Calculated properties

Task: estimate the r²SCAN+rVV10 result for the etch step (*Ge)3GeH + NF2(g) → (*Ge)3Ge• + NHF2(g) (NF2• taking H) on (111)-oriented germanium in which every top surface atom carries one H atom (A_cell = 1.25 nm²) (remark: its k-points omit Γ, so the gap may be too wide).
Answer: energy of the highest occupied state of the initial slab, referenced to vacuum -4.69 eV, pre-reaction lowest unoccupied energy level of the slab with respect to vacuum -3.21 eV and highest occupied energy level of the slab relative to vacuum after the reaction step and removal of any gaseous product -4.71 eV

Task: estimate the r²SCAN+rVV10 result for the reaction O-SnBr3* + NH3 → O-SnBr2(NH2)* + HBr (co-reactant's ligand exchange; following O-H* + SnBr4 → O-SnBr3* + HBr; the grafted Sn is bonded to one O of the surface) on α-cristobalite SiO2(101) slab with 4.9 single Si–OH groups per square nanometer of surface (A_cell = 1.63 nm²).
Answer: highest occupied level of the slab relative to the vacuum level after the reaction and removal of any gaseous product -7.65 eV, slab LUMO energy relative to vacuum after the reaction step (any gaseous product removed) -3.37 eV and μ_after − μ_before for the surface in this step (per cell, outward component, without any gaseous product) 0.15 e Å

Q: What does r²SCAN+rVV10 give for the etch step (*Ge)2(*GeH)SiH + HCl(g) → (*Ge)(*GeH)SiHCl + *GeH (HCl breaking the Si-Ge back bond) on Si0.5Ge0.5(100)-(2×1), with one H on each dimer atom (at the Si that starts bonded to H at 1.49, Ge at 2.38, Ge at 2.39 and Ge at 2.45 Å, whose 2.38 Å bond breaks, 1.22 nm² cell) (remark: its k-points omit Γ, so the gap may be too wide; one random arrangement of the alloy)?
A: The energy of the highest occupied state of the initial slab, referenced to vacuum is -5.06 eV and the pre-reaction lowest unoccupied energy level of the slab with respect to vacuum is -3.38 eV.

Q: What does r²SCAN+rVV10 give for the etch step (*N)2SiF2 + HF(g) + NH3(g) → (*N)SiF3 + *NH + NH3(g) (HF breaking the Si-N back bond, with NH3 as the proton's relay; once the site has reacted with 1 HF; the site also has a dative bond to *NH) on amorphous Si3N4 substrate covered with NH2 at 4.3 per nm² and NH at 4.3 per nm² (at the Si that starts bonded to F at 1.64, F at 1.68, N at 1.86, N at 1.96 and N at 1.96 Å, whose 1.86 Å bond breaks, 1.16 nm² cell) (remark: one patch of a glass that a learned potential made; one site of one small amorphous model; the surface is metastable, as it has a lower form)?
A: The energy of the highest occupied state of the initial slab, referenced to vacuum is -5.22 eV and the pre-reaction lowest unoccupied energy level of the slab with respect to vacuum is -1.50 eV.

Q: What does r²SCAN+rVV10 give for the etch step (*Si)2(*SiH)Si• + COF2(g) → (*Si)2(*SiH)SiF + COF(g) (the dangling bond taking F from COF2) on Si(100)(2×1) with two H atoms per dimer (one on each Si) (A_cell = 1.18 nm²) (remark: its k-points omit Γ, so the gap may be too wide)?
A: The energy of the highest occupied state of the initial slab, referenced to vacuum is -5.11 eV, the pre-reaction lowest unoccupied energy level of the slab with respect to vacuum is -3.98 eV and the highest occupied energy level of the slab relative to vacuum after the reaction step and removal of any gaseous product is -5.44 eV.